First-principles data

harmonic transition-state theory on rev-vdW-DF2 gives the reaction NCCN* → 2 CN* on Mo(110) (remark: this method missed its lab check on barriers) a log10 of the forward rate constant in s⁻¹ (200 °C) of 9.0, a log10 of the forward rate constant in s⁻¹ (300 °C) of 9.8, a log10 of the forward rate constant in s⁻¹ (400 °C) of 10.3 and a log10 of the backward rate constant in s⁻¹ (300 °C, per site at unit coverages) of 0.4.
harmonic transition-state theory on optB88-vdW//rev-vdW-DF2 predicts that the reaction Ru(Me-amd)2(CO)2* → Ru(CH3NC(CH3)NCH2)(Me-amd)(CO)2* + H* on Ru(0001) precovered with 10.1 H per nm² (1.59 nm² cell, Me-amd: N,N'-dimethylacetamidinate) (remark: the same calculation in rev-vdW-DF2 missed its lab check on clean surfaces' barriers; the search may have missed a lower arrangement of the layer; may be too fast, as any rise to the separated fragments isn't counted) has a log10 of the forward rate constant in s⁻¹ (200 °C) of 4.1, a log10 of the forward rate constant in s⁻¹ (300 °C) of 5.5 and a log10 of the forward rate constant in s⁻¹ (400 °C) of 6.5.
harmonic transition-state theory on optB88-vdW//rev-vdW-DF2 gives the reaction Al(acac)(CH3)* → Al(CH3)* + acac* on Rh(211) (acac: acetylacetonate) (remark: the same calculation in rev-vdW-DF2 missed its lab check on barriers; DFT didn't follow the whole path) a log10 of the forward rate constant in s⁻¹ (200 °C) of 1.0, a log10 of the forward rate constant in s⁻¹ (300 °C) of 3.3, a log10 of the forward rate constant in s⁻¹ (400 °C) of 4.9 and a log10 of the backward rate constant in s⁻¹ (300 °C, per site at unit coverages) of 4.9.
harmonic transition-state theory on rev-vdW-DF2 gives the reaction C2H4* → 2 CH2* on Si-terminated hexagonal MoSi2(10-11) (remark: this method missed its lab check on barriers; a much lower path may exist) a log10 of the forward rate constant in s⁻¹ (200 °C) of -2.5, a log10 of the forward rate constant in s⁻¹ (300 °C) of 0.2, a log10 of the forward rate constant in s⁻¹ (400 °C) of 2.1, a log10 of the backward rate constant in s⁻¹ (300 °C, per site at unit coverages) of -1.5 and a log10 of the reaction probability per collision from the gas (300 °C) of -4.7.
harmonic transition-state theory on RPBE//rev-vdW-DF2 predicts that the reaction CH3NH2* → CH3NH* + H* on Mo/N-terminated β-Mo2N(001) has a log10 of the forward rate constant in s⁻¹ (200 °C) of 2.2, a log10 of the forward rate constant in s⁻¹ (300 °C) of 4.1, a log10 of the forward rate constant in s⁻¹ (400 °C) of 5.4, a log10 of the backward rate constant in s⁻¹ (300 °C, per site at unit coverages) of 2.8 and a log10 of the reaction probability per collision from the gas (300 °C) of -6.9.
harmonic transition-state theory on r²SCAN+rVV10//rev-vdW-DF2 predicts that the dissociation of adsorbed IrO into adsorbed Ir and O on Ir(111) (remark: the same calculation in rev-vdW-DF2 missed its lab check on barriers; a much lower path may exist) has a log10 of the forward rate constant in s⁻¹ (200 °C) of -6.8, a log10 of the forward rate constant in s⁻¹ (300 °C) of -3.4, a log10 of the forward rate constant in s⁻¹ (400 °C) of -1.1 and a log10 of the backward rate constant in s⁻¹ (300 °C, per site at unit coverages) of 6.0.